{"compound": "orthorhombic Rb2PdC2", "space_group": "Pbcn, orthorhombic", "method": "r2SCAN+rVV10", "energy above competing phases [meV/atom]": 13}